DFT results

[r²SCAN] reduced-density amorphous InGaZnO₄ (ρ = 4.75 g cm⁻³), O atom (bonded to 1 In, 1 Ga and 2 Zn; 3.39 Å from the defect) at an O vacancy holding two H (charge 0; as two H on metals; the missing O was bonded to 1 Ga and 2 Zn; nearest metals Ga at 1.8 Å, Zn at 2.0 Å, Zn at 2.8 Å, In at 2.9 Å and Ga at 3.7 Å) (remark: not checked against measurements; a learned potential made the glass; with the core hole its sign may differ): O 1s binding energy shift in the initial-state approximation, relative to the O mean in the pristine film = 0.28 eV, initial-state chemical shift of the O 1s XPS binding energy from the same atom's defect-free value = 0.07 eV
[transition-state theory on r²SCAN+rVV10] a-Si₃N₄ with 4.3 NH₂/nm² and 4.3 NH/nm², reaction [C5H7O2]* + MoO2Cl2 → Cl* + [C5H7O2]MoO2Cl at a full inhibitor layer of acetylacetone (enol) (bound by Hacac + NH2* → C5H7O2* + NH3; 3.4 per nm²), less one molecule per cell,, 1.16 nm² cell, gas at 10 Pa (remark: not checked against measurements; its edge-sharing tetrahedra may be unusually reactive; one patch of a glass that a learned potential made; the slab has a lower form; with estimated vibrations): log10 A (s⁻¹), reaction from the adsorbed state, 400 °C = 13.2, log10 of the rate constant from the adsorbed state in s⁻¹ at 400 °C = -7.5
[GGA-PBEsol] YNi₄Si (Cmmm, No. 65), with the a axis shorter than b (remark: not checked against measurements): specific Sharvin conductance, (001) plane = 0.707 ×10¹⁵ S/m², specific Sharvin conductance, (100) plane = 0.604 ×10¹⁵ S/m², specific Sharvin conductance, (010) plane = 0.751 ×10¹⁵ S/m², specific Sharvin conductance, (110) plane = 0.636 ×10¹⁵ S/m², specific Sharvin conductance, (101) plane = 0.666 ×10¹⁵ S/m², specific Sharvin conductance, (011) plane = 0.741 ×10¹⁵ S/m²
[r²SCAN] SiC (P63mc), In on Si's site at the C core of the basal 90° Shockley partial, 4H polytype, Burgers vector 1/3⟨1-100⟩, line along ⟨11-20⟩, glide plane (0001), core structure: glide set, with the double-period reconstruction, one defect per 12.3 Å of line: nearest-neighbor distance of In at the dislocation core, charge state -1 = 2.15 Å, Löwdin atomic charge of In at the dislocation core (defect charge state -1) = 0.69 e, core-centre distance of the minimum-energy site, charge -1 = 3.5 Å, excess Voronoi volume, in the undecorated dislocation core, of the lowest-energy site for defect charge -1 = 6.5 %
[RPBE] Al4Ca (I4/mmm), Ca vacancy (remark: the same calculation in r2SCAN missed its lab check on diffusion in compounds): effective formation energy at 300 °C and exact stoichiometry = 0.46 eV
[PBE0-D3(BJ)//ωB97X-D3(BJ)] the gas-phase oxidative addition Ir(MeCp) + CH3OH → IrH(CH3O)(MeCp) (remark: the same calculation in ωB97M-V missed its lab check on transition metals' reaction enthalpies; strong spin-orbit coupling is left out): ΔH_rxn at 298 K = -270.6 kJ mol⁻¹
[r²SCAN+rVV10] otherwise unpassivated AlAs(110) surface, reaction PH3(g) + CH3* → PH2* + CH4(g) (exchange with a surface group; the molecule's H atom bonds to the surface group's C atom, and the rest of the molecule stays on the surface) at a surface Al atom, a neighbouring As bears H, 1.36 nm² cell (remark: not checked against measurements): activation energy from the adsorbed state = 1.07 eV, relative energy of the transition state (zero = separated reactants) = -0.05 eV, reverse barrier height with respect to the products in their adsorbed state = 0.82 eV
[HSE06] cubic GaAs, hydrogen–vacancy complex (Hᵢ–V_{As}), in its lowest form at each charge: lowest eigenvalue of the elastic dipole tensor in charge state 0 (positive for lattice expansion) = -13.0 eV, second-largest principal component of the elastic dipole tensor for charge state 0 (positive if the defect expands the lattice) = -2.6 eV, highest principal component of the elastic dipole tensor, P_max (charge state 0, positive for expansion of the host) = 3.4 eV
[rev-vdW-DF2] Cl/Co(0001) adlayer system with atomic Cl, 0.85 nm² cell (remark: not checked against measurements): mean energy of formation per adsorbate from Cl₂(g) at 9.4 per nm² = -2.08 eV, mean energy of formation per adsorbate from Cl₂(g) at 10.6 per nm² = -1.88 eV, mean energy of formation per adsorbate from Cl₂(g) at 14.1 per nm² = -1.19 eV
[r²SCAN-D4//ωB97X-D3(BJ)] gas-phase dissociation WOCl4(SMe2) → WCl4(SMe2) + O (remark: not checked against measurements): bond strength (BDE, 0 K) = 5.99 eV
[r²SCAN + Boltzmann transport with a constant relaxation time] Zr₃Al₂ (P4₂/mnm, No. 136), r2SCAN structure (remark: this method missed its lab check on Hall coefficients for a constant mean free path; so anisotropic that a polycrystal's value can lie far from the mean): ordinary Hall effect (OHE) coefficient in a weak a-axis magnetic field at 295 K (negative for electrons) = 1.12 ×10⁻¹⁰ m³/C, normal Hall coefficient at 295 K in a weak magnetic field parallel to c (negative for n-type conduction) = 5.31 ×10⁻¹⁰ m³/C, ordinary RH at 295 K (low-field limit, directional average, negative if electron-like) = 2.52 ×10⁻¹⁰ m³/C
[HSE06 on r²SCAN geometries] amorphous In-Ga-Zn oxide (In:Ga:Zn = 3:1:2), O atom (bonded to 1 In, 1 Ga and 2 Zn; 3.08 Å from the defect) at interstitial H (charge -1; as H on metal; nearest metals In at 1.7 Å, In at 3.1 Å, In at 3.3 Å, Ga at 3.6 Å and Zn at 3.7 Å) (remark: such values missed their lab check; a learned potential made the glass; usually not the lowest form at this charge): C_Q(¹⁷O) = 2.32 MHz
[G₀W₀@r²SCAN + r²SCAN relaxation energies] wurtzite BeO, phosphorus on the oxygen site (PO) (remark: the host's gap may be too narrow; not converged with the cell's size; not checked against measurements): acceptor ionization energy (0/-) = 5.31 eV
[r²SCAN] substitutional nitrogen impurity (N_O) in an amorphous oxide of In and Ga in the atomic ratio 1:1, at an O site originally bonded to Ga at 1.82 Å, Ga at 2.01 Å, In at 2.16 Å, In at 2.20 Å, Fermi level at the conduction band minimum, against ½N2 and ½O2 (remark: a learned potential made the glass; not checked against measurements, and a related check on crystals missed; one site in one model): E_f (q = +1) = 4.24 eV
[scalar-relativistic PBE0] chlorine–molybdenum neutral-atom pair in isolation, lowest electronic state found, head-on collision, by centre-of-mass energy (remark: not checked against measurements): r_min(E = 1 eV) = 1.736 Å, r_min(E = 3 eV) = 1.668 Å, r_min(E = 10 eV) = 1.516 Å, r_min(E = 30 eV) = 1.301 Å, r_min(E = 100 eV) = 1.031 Å, r_min(E = 300 eV) = 0.795 Å
[optB88-vdW//rev-vdW-DF2] reaction Rh(EtCp)(chd)(g) + 13/2 N2H4(g) → Rh(s) + 13 HCN(g) + 15 H2(g), chd: 1,3-cyclohexadiene (remark: this method missed its lab check, putting depositions too far uphill): ΔEel for the reaction = 14.30 eV, reaction Gibbs energy at 200 °C with all gaseous species at partial pressures of 1 bar = -3.69 eV, reaction Gibbs energy at 300 °C with all gaseous species at partial pressures of 1 bar = -6.58 eV, reaction Gibbs energy at 400 °C with all gaseous species at partial pressures of 1 bar = -9.51 eV
[transition-state theory on optB88-vdW//r²SCAN+rVV10] clean (0001) surface of ruthenium, HfI4 adsorbed on a full inhibitor layer of butanethiol (bound by BuSH → C4H9S* + ½ H2; 5.7 per nm²), less one molecule per cell,, 1.57 nm² cell, gas at 10 Pa (remark: not checked against measurements; it binds more strongly between the inhibitors; rates may be too high at low temperature; with estimated vibrations): log10(equilibrium coverage) of the molecularly adsorbed species at 250 °C, as a fraction of sites and with reactions neglected = -5.6
[HSE06] an N vacancy near the interface of Si3N4 on the polar faces of Al0.25Ga0.75N, 2.3 Å into the amorphous Si3N4 from interface 2, the N face, (000-1), of Al0.25Ga0.75N against Si3N4, at a site bonded to 3 Si (remark: one site in one model; the defect moves or rebonds away from this site): net spin moment, q = -1 = 0.00 μ_B, closest Si–Si distance across the vacancy at charge -1 = 2.72 Å
[rev-vdW-DF2] otherwise H-covered Si(110), band of the umbrella of SiH3 bonded to Si (one mode per cell) at the reacting site before the step SiH3* → SiH* + H2(g) (at two bonded surface atoms (Si-SiH3 and Si-H)), 1.3 nm² cell (remark: not checked against measurements): infrared intensity I⊥ (per cell, field perpendicular to the surface plane) = 96 km/mol
[r²SCAN+rVV10] amorphous HfO₂ with 6.7 OH/nm², inhibitor layer of benzotriazole (bound by benzotriazole + OH* → C6H4N3* + H2O), 1.19 nm² cell, 0.8 molecules per nm² (remark: one patch of a glass that a learned potential made): mean surface-adsorbate N-Hf bond length = 2.32 Å, mean Bader (QTAIM) charge of a molecule's largest adsorbed fragment = -0.72 e, change in the cell's dipole moment from the uninhibited surface (positive if its positive end points outward) = -0.07 e Å
[harmonic transition-state theory on RPBE//rev-vdW-DF2] surface reaction IrH(PF₃)₄(ads) + H(ads) → Ir(PF₃)₄(ads) + H₂(ads) on Al/Ir-terminated IrAl(110) (remark: only an estimate, as no saddle converged): log10(kf/s⁻¹) at 200 °C, per site at unit coverages = -17.0, log10(kf/s⁻¹) at 300 °C, per site at unit coverages = -12.0, log10(kf/s⁻¹) at 400 °C, per site at unit coverages = -8.6, 300 °C reverse rate constant per site at unit coverages, log10(k/s⁻¹) = -2.9
[r²SCAN+rVV10] clean (101̄0)-oriented AlN surface, C atom (bonded to 3 H and C) of intact adsorbed acetic acid, coverage 1.08 per nm² (remark: at best metastable, as a reacted form is lower): d_min(C–H) = 1.09 Å, maximum C–H bond length = 1.10 Å, r(C-C) = 1.52 Å, height above the topmost non-hydrogen atom of the adsorbate-free surface = 2.4 Å
[r²SCAN-D4//ωB97X-D3(BJ)] gas-phase dissociative electron attachment e⁻ + HfCl3(Me-amd) → HfCl3 + Me-amd⁻, Me-amd: N,N'-dimethylacetamidinato (remark: not checked against measurements): thermochemical onset at 0 K = 3.37 eV
[r²SCAN-D4//ωB97X-D3(BJ)] the gas-phase dissociative ionization e⁻ + GaH3(OH2) → GaH3 + H2O⁺ + 2 e⁻ (remark: not checked against measurements): thermochemical onset at 0 K = 12.87 eV
[one-shot HSE06 on r²SCAN+rVV10 orbitals and geometries] a free-standing (100) film of 6 cation layers cut from polar orthorhombic (Pca21) Hf0.5Zr0.5O2, polar axis c, Hf and Zr in alternate planes, with 1 × (3 O replaced by 2 N) on each face per 26 Å² cell (remark: not checked against measurements): specific surface energy (mean of both faces, relative to the crystal and free NH3 and H2O at 0 K) = 4.73 J/m2, ΔE vs. bulk m-phase (P21/c) and free NH₃ and H₂O at 0 K = 1321.3 meV per cation, ΔE_bulk of the parent phase relative to the m-phase (P21/c) = 66.1 meV per cation, reaction energy ΔE of the bare slab with NH₃, giving off H₂O, per 3 O removed and 2 N incorporated (ΔE < 0 favourable) = 5.220 eV, change in ionization potential relative to the bare film (from the bulk VBM, averaged over both surfaces) = 0.15 eV
[r²SCAN] F on O's site in amorphous In-Ga-Zn oxide (In:Ga:Zn = 2:1:3), at an O site originally bonded to Ga at 1.87 Å, Zn at 1.97 Å, Zn at 2.02 Å, Zn at 2.20 Å, Fermi level at the conduction band minimum, against ½F2 and ½O2 (remark: a learned potential made the glass; not checked against measurements; one site in one model): E_f (q = +1) = -1.45 eV
[r²SCAN-D4//ωB97X-D3(BJ)] SnCl₃⁻ + GeH₃ channel of dissociative attachment to Sn(GeH₃)Cl₃ in the gas phase (remark: not checked against measurements): thermochemical onset at 0 K = -1.50 eV
[ωB97M-V without VV10//ωB97X-D3(BJ)] gaseous ZnHPh, name: hydrido(phenyl)zinc: molecular dipole moment = 0.39 D
[ωB97X-D3(BJ)] gaseous SiHBrI2, name: bromodiiodosilane: Hirshfeld charge on Si = 0.22 e, Hirshfeld charge on H = -0.05 e, Hirshfeld charge on Br = -0.08 e, Hirshfeld atomic charge of each I = -0.04 e
[DD-r²SCAN] wurtzite GaN, vacancy–calcium complex (VN–CaGa), net spin 1 μB at charge +1 and 0 μB at charge 0 (remark: such values missed their lab check): energy released on relaxing charge state +1 from the equilibrium geometry of charge state 0 to its own = 0.89 eV, HR factor, q = +1, starting at the q = 0 geometry = 39, effective phonon frequency ħΩ for charge state +1 in the +1/0 configuration coordinate diagram = 20 meV, energy released on relaxing charge state 0 from the equilibrium geometry of charge state +1 to its own = 0.98 eV, HR factor, q = 0, starting at the q = +1 geometry = 38, effective phonon frequency ħΩ for charge state 0 in the +1/0 configuration coordinate diagram = 23 meV
[ωB97M-V//ωB97X-D3(BJ)] gas-phase dissociation RuCp(allyl) → Ru(allyl) + Cp (remark: not checked against measurements): bond strength (BDE, 0 K) = 4.34 eV
[r²SCAN + defect scattering theory] CoSi (P2₁3, No. 198), chlorine in an interstitial position (Clᵢ) (remark: not checked against measurements; only the initial slope, as a whole at.% may add far less; may not be converged with the cell's size; a host atom left its site as it relaxed): dρ_0/dc (c → 0) = 1600 μΩ cm per at.%